Computed values

methyl-functionalized amorphous SiO2 (model of SiOCH) with 2.8 Si-CH3/nm² and 1.4 OH/nm², MoO2Cl2 adsorbed on a full inhibitor layer of acetic acid (bound by AcOH + OH* → C2H3O2* + H2O; 0.7 per nm²), 1.45 nm² cell, gas at 10 Pa
functional: transition-state theory on HSE06-D3(BJ)//r2SCAN+rVV10
remark: not checked against measurements; one patch of a glass that a learned potential made; the slab may have a lower form; with estimated vibrations
log10 of the equilibrium fractional coverage by the intact molecule, ignoring reactions (400 °C): -8.5

clean (0001) facet of Ru, tetrakis(tert-butoxo)hafnium adsorbed on a full inhibitor layer of ethanol (bound by EtOH → C2H5O* + ½ H2; 5.7 per nm²), less one molecule per cell,, 1.57 nm² cell, gas at 10 Pa
functional: transition-state theory on r2SCAN+rVV10
remark: not checked against measurements; with estimated vibrations
log10 of the equilibrium fractional coverage by the intact molecule, ignoring reactions (250 °C): -9.2

clean (110) facet of W, (cyclopentadienyl)tris(dimethylamido)hafnium adsorbed on a full inhibitor layer of hexanethiol (bound by HexSH → C6H13S* + ½ H2; 6.1 per nm²), less one molecule per cell,, 1.48 nm² cell, gas at 10 Pa
functional: transition-state theory on optB88-vdW//r2SCAN+rVV10
remark: not checked against measurements; the reference layer relaxed to a lower form; with estimated vibrations
log10 of the equilibrium fractional coverage by the intact molecule, ignoring reactions (250 °C): -6.1

clean (111) facet of Cu, NH3 adsorbed on a full inhibitor layer of acetylacetone (enol) (bound by Hacac → C5H7O2* + ½ H2; 2.7 per nm²), 1.48 nm² cell, gas at 10 Pa
functional: transition-state theory on optB88-vdW//r2SCAN+rVV10
remark: r2SCAN+rVV10 missed its lab check on layers' densities and losses; includes a rearrangement of the surface
log10 of the equilibrium fractional coverage by the intact molecule, ignoring reactions (250 °C): -7.4

amorphous Si3N4 with 4.3 NH2 and 4.3 NH per 100 Å² of surface, HfCl4 adsorbed on a full inhibitor layer of butanoic acid (bound by nPrCOOH + NH2* → C4H7O2* + NH3; 4.3 per nm²), 1.16 nm² cell, gas at 10 Pa
functional: transition-state theory on HSE06-D3(BJ)//r2SCAN+rVV10
remark: not checked against measurements; one patch of a glass that a learned potential made; the slab has a lower form; with estimated vibrations
log10 of the equilibrium fractional coverage by the intact molecule, ignoring reactions (250 °C): -1.9

hydroxylated monoclinic ZrO2(-111), with 4.5 bridging OH per nm², H2O adsorbed on a full inhibitor layer of bis(dimethylamino)dimethylsilane (bound by SiMe2(NMe2)2 + H* → SiC4H12N* + C2H7N; 2.3 per nm²), 1.33 nm² cell, gas at 10 Pa
functional: transition-state theory on rev-vdW-DF2//r2SCAN+rVV10
remark: r2SCAN+rVV10 missed its lab check on layers' densities and losses
log10 of the equilibrium fractional coverage by the intact molecule, ignoring reactions (250 °C): -4.3

clean (110) facet of Mo, MoCl5 adsorbed on a full inhibitor layer of butanal (bound by butanal → C4H7O* + ½ H2; 5.9 per nm²), less one molecule per cell,, 1.54 nm² cell, gas at 10 Pa
functional: transition-state theory on rev-vdW-DF2//r2SCAN+rVV10
remark: not checked against measurements; each molecule is taken to wait as the bound ion; the adsorbed precursor is ionized, so this holds only at about one per cell; with estimated vibrations
log10 of the equilibrium fractional coverage by the intact molecule, ignoring reactions (400 °C): -3.4

bare TiN(100), H2 adsorbed on a full inhibitor layer of hexamethyldisilazane (bound by SiMe3(NHSiMe3) → Si2C6H18N* + ½ H2; 1.7 per nm²), 1.78 nm² cell, gas at 10 Pa
functional: transition-state theory on optB88-vdW//r2SCAN+rVV10
remark: r2SCAN+rVV10 missed its lab check on layers' densities and losses
log10 of the equilibrium fractional coverage by the intact molecule, ignoring reactions (250 °C): -6.1